r²SCAN ΔSCF run on a-HfO2 between two TaN(001) contacts (4.8 extra O/nm²), N atom (bonded to 1 Al at 1.93 Å and 4 Ta at 2.16 to 2.37 Å; bonded to the added Al; 0.3 Å into the electrode from the electrode's outer plane) at Al on Ta's site (in the electrode's outer plane) in a stack (remark: atoms' shifts narrowly missed their lab check; one small model of the interface; the stack has a lower, rebuilt form) finished: core-level N 1s binding-energy shift (relative to the same atom without the defect) = -0.44 eV
HSE06 ΔSCF run on nitrided SiO2 on the 4H-SiC{0001} faces, Si atom (bonded to 1 H at 1.48 Å and 3 C at 1.87 to 1.88 Å; bonded to the added H; 0.8 Å into the 4H-SiC from the interface at the Si face (0001) of 4H-SiC) at interstitial H (charge -1; 0.7 Å into the amorphous SiO2 from the interface at the Si face (0001) of 4H-SiC) in a stack (remark: atoms' shifts narrowly missed their lab check; one small model of the interface; the frozen core made Si's shifts 12% too large in test molecules) finished: core-level Si 2p binding-energy shift (relative to the same atom without the defect) = -0.64 eV
r²SCAN-D4//ωB97X-D3(BJ) run on gas-phase formation of RuF4I and SiH2FI from RuF5 and SiH2I2 via ligand exchange (remark: not checked against measurements) finished: reaction enthalpy at 298 K = -161.3 kJ/mol
PBE0-D3(BJ)/SMD//B3LYP-D4 run on silicon–carbon bond rupture by F⁻ together with NH4⁺ in water for the Si(OSiH3)2(OH)–CH3 cluster representing a low-k organosilicate, microsolvated by 3 additional H2O, c(preassociated etchant) = 1 mol/L, direct path without an adduct (remark: this method missed its lab check) finished: Gibbs energy barrier at 25 °C (largest rise from the reactants or any minimum reached first) = 179.7 kJ/mol, log10 of the Eyring rate per bond in s⁻¹ (25 °C, 1 mol/L of preassociated etchant) = -18.7
r²SCAN run on CuI [F-43m], in shear on (111) along [11-2], other stresses relaxed finished: volume change (at 42% shear strain) = -4.1 %, volume change (at 45.5% shear strain) = -4.6 %, volume change (at 46.4% shear strain) = -4.7 %, volume change (at 47.2% shear strain) = -4.8 %, volume change (at 48.1% shear strain) = -4.7 %
HSE06-D3(BJ)//r²SCAN+rVV10 run on (101) surface of α-cristobalite SiO2 with 4.9 Q³ silanols per nm², reaction O-H* + ZrCp(NMe2)3 → O-Zr(NMe2)3* + CpH (first ligand exchange), in-plane supercell area of 1.63 nm² (remark: r2SCAN+rVV10 missed its lab check on barriers; a barrierless path may exist; a higher saddle may lie on the way) finished: activation barrier (from the adsorbed state) = 0.94 eV, transition-state energy (relative to the separated reactants) = -0.20 eV
r²SCAN on HSE06 geometries run on cubic diamond (C), Al–C defect pair (Al_C–C_i), charge 0, spin 1/2, about C1 symmetry, nucleus: C with 4 C at 1.33 to 1.48 Å, part of the defect, 1.33 Å from the atom with the most spin (remark: in a test radical the isotropic part was over 25% off the all-electron value) finished: isotropic ¹³C hyperfine coupling a = -21.2 MHz, axial ¹³C hyperfine coupling b (A∥ = a + 2b) = -3.00 MHz
HSE06 run on bilayer of a-La2O3 on top of a-HfO2, O atom (bonded to 4 La at 2.27 to 2.55 Å; 4.4 Å from the defect's centre; 5.0 Å into the amorphous La2O3 from the interface) at an O vacancy (charge 0; 3.5 Å into the amorphous La2O3 from the interface) in a stack (remark: one small model of the interface; includes a wider rearrangement of the stack; atoms move off their sites; the atoms were relaxed in a higher electronic state) finished: intrinsic-atomic-orbital (IAO) charge of O (ground state) = -0.70 e